Calculated properties

According to a mean-field microkinetic model on rev-vdW-DF2 (worse than guessing on published processes), thermal ALD of Cu on Cu(111) from [Cu(iPr-amd)]2, then CH3CH2I, then H2 (doses: 10 Pa for 2 s then 100 Pa for 10 s then 100 Pa for 10 s, with 5 s purges, iPr-amd: N,N'-diisopropylacetamidinate) (remark: this model missed its lab check; the precursor already loosens a ligand as it lands; the model has no sink for the precursor's carbon, so any that stays limits growth; rests on which adsorbates are assumed to crowd each other; near this end, growth that counts as self-limited may still rise with the dose) has a lowest temperature of the ALD window (scanned from 50 to 400 °C) of 75 °C.